A (100)-oriented surface of orthorhombic ordered Cd0.5Zn0.5S0.5Se0.5 (Pmn21) (8.1 Å thick layer) was studied in PBEsol+D3(BJ), where its electron affinity (EA) equals 3.88 eV.
Within HSEsol, a (11-20)-oriented surface of trigonal BaCa2Br6 (P-31m) (7.4 Å thick layer) is found to have an electron affinity (EA) of 2.16 eV.
Within HSE06, the (010) surface of Mg2Cd3Se2Te3 (Cm) (8.9 Å film) is found to have an electron affinity (EA) of 3.50 eV.
A (110)-oriented surface of half-Heusler NbCoGe (18.0 Å thick layer) was studied in r2SCAN, where its electron affinity (EA) equals 4.17 eV.
Within r2SCAN+rVV10, a (100)-oriented surface of monoclinic ordered CdS0.4Se0.6 (C2) (4.7 Å thick layer) is found to have an electron affinity (EA) of 4.50 eV.
A (11-20)-oriented surface of rhombohedral ordered Ga0.8Al0.2P0.6As0.4 (R3m) (7.8 Å thick layer) was studied in optB88-vdW, where its electron affinity (EA) equals 4.25 eV.
Within LDA, a 2D slab of trigonal ZrW2O8 (P-3m1) (2L) is found to have an electron affinity (EA) of 5.90 eV.
Within PBEsol, a (001)-oriented surface of monoclinic K2TiBr4I2 (C2/m) (12.5 Å thick layer) is found to have an electron affinity (EA) of 4.70 eV.
The (100) surface of CsSrCl3 (P4/mbm) (11.6 Å film) was studied in HSE06, where its electron affinity (EA) equals 1.80 eV.
The (11-20) surface of SrZnSi (P63/mmc) (8.5 Å film) was studied in HSE06, where its electron affinity (EA) equals 2.87 eV.
Within LDA, a (100)-oriented surface of tetragonal ordered Cd0.25Hg0.5Zn0.25S (I-42m) (5.7 Å thick layer) is found to have an electron affinity (EA) of 4.96 eV.
Within r2SCAN, a (001)-oriented surface of monoclinic CsAu2F7 (C2/c) (12.6 Å thick layer) is found to have an electron affinity (EA) of 5.74 eV.
Within HISS, a (110)-oriented surface of chalcopyrite CuBSe2 (7.4 Å thick layer) is found to have an electron affinity (EA) of 3.52 eV.
Within HSEsol, a (11-20)-oriented surface of hexagonal ordered YAs0.5Sb0.5 (P63/mmc) (8.3 Å thick layer) (remark: doubtful: this k-mesh is coarse for a metal) is found to have an electron affinity (EA) of 3.85 eV.
A (001)-oriented surface of orthorhombic CaMgS2 (Cmcm) (16.4 Å thick layer) was studied in PBEsol+D3(BJ), where its electron affinity (EA) equals 2.11 eV.
A 2D slab of monoclinic ScSbS3 (P21/m) (layer count 1) was studied in EV93, where its electron affinity (EA) equals 4.28 eV.
Within LDA, a (010)-oriented surface of monoclinic InAlBSb3 (Cm) (8.3 Å thick layer) is found to have an electron affinity (EA) of 4.47 eV.
Within AM05, a (11-20)-oriented surface of trigonal BaTa2O6 (P-31m) (10.7 Å thick layer) is found to have an electron affinity (EA) of 2.79 eV.
Within vdW-DF-C09, a (101)-oriented surface of scheelite-type SrWO4 (4.9 Å thick layer) is found to have an electron affinity (EA) of 1.55 eV.
A (100)-oriented surface of orthorhombic AgSbS (Pnma) (18.5 Å thick layer) was studied in r2SCAN+D3(BJ)-ATM, where its electron affinity (EA) equals 4.39 eV.
A (100)-oriented surface of triclinic Li5CuO4 (P-1) (13.2 Å thick layer) was studied in PBEsol, where its electron affinity (EA) equals 3.29 eV.
Within r2SCAN+D3(BJ)-ATM+SOC, a (100)-oriented surface of tetragonal NbAsO5 (P4/n) (16.5 Å thick layer) is found to have an electron affinity (EA) of 5.10 eV.
An arsenic dopant on a sulfur site (AsS) (site 2 of 2) in a sheet of ZrS2I2 (1-in-12 replacement) was studied in r2SCAN+rVV10, where its electron affinity (EA) equals 5.10 eV.
Within rVV10, a 2D slab of monoclinic AsP3 (Cm) (2L) (remark: doubtful) is found to have an electron affinity (EA) of 4.79 eV.
A (11-20)-oriented surface of hexagonal BaAgBi (P-6m2) (9.7 Å thick layer) was studied in r2SCAN, where its electron affinity (EA) equals 3.01 eV.
The (100) surface of LuHOSe (P21/m) (5.1 Å film) was studied in PBEsol, where its electron affinity (EA) equals 2.81 eV.
A (010)-oriented surface of monoclinic Al3BNP3 (Cm) (5.2 Å thick layer) was studied in r2SCAN, where its electron affinity (EA) equals 4.92 eV.
Within HSE06, the (11-20) surface of BeZnTe2 (P3m1) (10.3 Å film) is found to have an electron affinity (EA) of 3.06 eV.
Within r2SCAN, the (100) surface of Mg3MoN4 (C2/m) (9.0 Å film) is found to have an electron affinity (EA) of 2.38 eV.
Within r2SCAN, a (10-10)-oriented surface of hexagonal Rb2NaP (P63/mmc) (9.1 Å thick layer) is found to have an electron affinity (EA) of 1.99 eV.
A (110)-oriented surface of monoclinic La2NSeF (C2/m) (11.4 Å thick layer) was studied in HISS, where its electron affinity (EA) equals 2.06 eV.
A (100)-oriented surface of tetragonal ordered BeSn0.5Ge0.5P2 (I-4) (13.2 Å thick layer) was studied in LDA (remark: doubtful: the cells may differ in a second way, such as a distortion that only some of them made, so their differences needn't come from the stated change), where its electron affinity (EA) equals 5.11 eV.